DFT results

r²SCAN+rVV10 run on polar orthorhombic (Pca21) ZrO2 with Al on 6.25% of the cation sites and compensating vacancies on 1.56% of the O sites, with the dopants filling adjacent cation planes in turn, normal to the polar phase's b axis, stress-free, Zr30Al2O63 cell (remark: not checked against measurements) finished: average ion-clamped dielectric constant ε∞ = 4.91
LDA run on Ce-doped t-HfO₂ (P42/nmc, 12.5% cation substitution, dopants clustered on adjacent sites), no external stress, supercell composition Hf₂₈Ce₄O₆₄ (remark: not checked against measurements; the tetragonal cell is distorted, and is tetragonal only on average; the cell is held, and may deform if free) finished: average ion-clamped dielectric constant ε∞ = 5.55
LDA run on tetragonal (P42/nmc) Hf0.5Zr0.5O2 with Sc on 6.25% of the cation sites and compensating vacancies on 1.56% of the O sites, clamped to the polar phase's (001) plane at 0% biaxial strain, in its own lowest orientation, one quasi-random Hf15Zr15Sc2O63 cell (remark: not checked against measurements) finished: average ion-clamped dielectric constant ε∞ = 5.33
r²SCAN run on monoclinic (P21/c) Hf₀.₅Zr₀.₅O₂ with La on 6.25% and Si on 3.12% of cation sites and compensating vacancies on 1.56% of O sites, stress-free, Zr₁₅Hf₁₄La₂SiO₆₃ SQS supercell, one configuration (remark: not checked against measurements) finished: average ion-clamped dielectric constant ε∞ = 4.58
r²SCAN run on tetragonal (P42/nmc) ZrO2 with Si on 6.25% of the cation sites, with the dopants filling adjacent cation planes in turn, normal to the polar phase's b axis, stress-free, Zr30Si2O64 cell (remark: not checked against measurements) finished: average ion-clamped dielectric constant ε∞ = 4.99
HSE run on polar o-Hf₀.₅Zr₀.₅O₂ with 12.5% of the cations replaced by Dy and 3.12% of the O sites left vacant as compensation, stress-free, Hf₁₄Zr₁₄Dy₄O₆₂ SQS supercell, one configuration (remark: not checked against measurements) finished: average ion-clamped dielectric constant ε∞ = 4.42
HSE run on HfO₂ in the monoclinic P21/c phase, Y substituting on 6.25% of cation sites and F on 3.12% of anion sites, stress-free, Hf₃₀Y₂O₆₂F₂ SQS supercell, one configuration (remark: not checked against measurements) finished: average ion-clamped dielectric constant ε∞ = 4.18
GGA-PBEsol run on Si-doped m-Hf₀.₅Zr₀.₅O₂ (P21/c), 9.38 cat% Si, stress-free, Zr₁₅Hf₁₄Si₃O₆₄ SQS supercell, one configuration (remark: not checked against measurements; the monoclinic phase is strongly distorted) finished: average ion-clamped dielectric constant ε∞ = 4.99
r²SCAN+rVV10 run on charge-compensated Sr-doped tetragonal HfO₂ (P42/nmc) with Sr on 3.12% of cation sites and vacancies on 1.56% of O sites, epitaxially strained to the (001) plane of the polar phase at -2% biaxial strain, in its own lowest-energy orientation, single Hf₃₁SrO₆₃ SQS (remark: not checked against measurements; the tetragonal cell is distorted, and is tetragonal only on average) finished: average ion-clamped dielectric constant ε∞ = 4.70
r²SCAN run on HfO₂ in the monoclinic P21/c structure, cation sublattice 6.25% occupied by Mo and 3.12% vacant to compensate the dopant charge, stress-free, Hf₂₉Mo₂O₆₄ SQS supercell, one configuration (remark: not checked against measurements) finished: average ion-clamped dielectric constant ε∞ = 4.75
LDA run on Al,Ce-codoped polar orthorhombic (Pca2_1) HfO₂ with Al on 6.25% and Ce on 3.12% of the cation sites and compensating vacancies on 1.56% of the O sites, stress-free, Hf₂₉Al₂CeO₆₃ SQS supercell, one configuration (remark: not checked against measurements) finished: average ion-clamped dielectric constant ε∞ = 5.18
LDA run on Pca2_1 Hf₀.₅Zr₀.₅O₂:V with 12.5% V and 3.12% charge-compensating vacancies, both on the cation sublattice, stress-free, Zr₁₄Hf₁₃V₄O₆₄ SQS supercell, one configuration (remark: not checked against measurements) finished: average ion-clamped dielectric constant ε∞ = 5.73
HSE run on tetragonal (P42/nmc) HfO2 with Er on 6.25% of the cation sites and compensating vacancies on 1.56% of the O sites, stress-free, one quasi-random Hf30Er2O63 cell (remark: not checked against measurements; the tetragonal cell is distorted, and is tetragonal only on average) finished: average ion-clamped dielectric constant ε∞ = 4.39
GGA-PBEsol run on charge-compensated Al-doped tetragonal Hf₀.₅Zr₀.₅O₂ (P42/nmc) with Al on 6.25% of cation sites and vacancies on 1.56% of O sites, epitaxially strained to the (111) plane of the polar phase at +1% biaxial strain, in its own lowest-energy orientation, single Hf₁₅Zr₁₅Al₂O₆₃ SQS (remark: not checked against measurements; the tetragonal cell is distorted, and is tetragonal only on average) finished: average ion-clamped dielectric constant ε∞ = 5.21
HSE run on monoclinic (P21/c) ZrO2 with Gd on 3.12% of the cation sites and Ta on 3.12% of the cation sites, stress-free, one quasi-random Zr30GdTaO64 cell (remark: not checked against measurements) finished: average ion-clamped dielectric constant ε∞ = 4.52
r²SCAN+rVV10 run on Y,Gd-codoped polar orthorhombic (Pca2_1) ZrO₂ with Y on 6.25% and Gd on 6.25% of the cation sites and compensating vacancies on 3.12% of the O sites, stress-free, Zr₂₈Y₂Gd₂O₆₂ SQS supercell, one configuration (remark: not checked against measurements; a more distorted form of the stress-free polar phase is lower) finished: average ion-clamped dielectric constant ε∞ = 4.86